Calculated properties

Task: estimate the HSE06 result for V_O with 2 added H near the a-Al2O3/a-SiO2 interface (in the amorphous Al2O3, 5.2 Å away from interface 1) (remark: one site in one model; one charge is only metastable; the passivant doesn't stay bonded at the defect; includes a wider rearrangement of the stack; this method missed its lab check).
Answer: (+2/+1) charge transition level above the a-Al2O3 VBM 6.86 eV